- Rh [Fm-3m, no. 225], cleavage through a sheet of Te on Rh sites in the (111) plane, 4.0 Te atoms/nm² (1 per 4 primitive in-plane cells), charge-neutral supercell, cleavage plane between atomic layers 2.19 Å apart, Te in the crystal prior to cleavage: r²SCAN Te Bader charge 0.55 e, nearest Te–Rh separation 2.687 angstrom, out-of-plane expansion at the sheet 0.16 angstrom